SrTcO3 [Imma] by DFT (r2SCAN) -> electron effective mass m* 0.54 m0
HgAl2TeSe3 [P1] by r²SCAN+rVV10 -> electron effective mass m* 0.21 m0
RbLi2ScCl6 [R-3] by r²SCAN+rVV10 -> electron effective mass m* 9.20 m0
K3PmTb2Se6 [C2/m] by r²SCAN+rVV10 -> electron effective mass m* 0.52 m0
Tl2ZrW3O12 [C2] by DFT (r2SCAN) -> electron effective mass m* 2.80 m0
Tb2CBrCl [P3m1] by r²SCAN+rVV10 -> electron effective mass m* 0.47 m0
C6H18N2O10Te2V2 [P21/c] by r²SCAN+U+rVV10 -> electron effective mass m* 13.00 m0
DyMn2O5 [Pbam] by r²SCAN+U -> electron effective mass m* 4.60 m0
Sr3YIrO6 [R-3c] by DFT (r2SCAN) -> electron effective mass m* 1.40 m0
MgSe [P63/m] by r²SCAN+rVV10 -> electron effective mass m* 0.28 m0
Cs3CdCl5 [I4/mcm] by r²SCAN+rVV10 -> electron effective mass m* 0.57 m0
CsTl2TaO4 [Imm2] by DFT (r2SCAN) -> electron effective mass m* 0.60 m0
FrTl5F6 [C2/m] by DFT (r2SCAN) -> electron effective mass m* 0.72 m0
C7H8ClN3O4 [Cc] by r²SCAN+rVV10 -> electron effective mass m* 4.80 m0
phosphorus oxynitride [Cc] by DFT (r2SCAN) -> electron effective mass m* 0.92 m0
LiY2TaO6 [R3] by DFT (r2SCAN) -> electron effective mass m* 5.50 m0